According to r²SCAN+rVV10, hexagonal CuPS (space group P6_1) has an average volume per atom of 17.0 Å3/atom.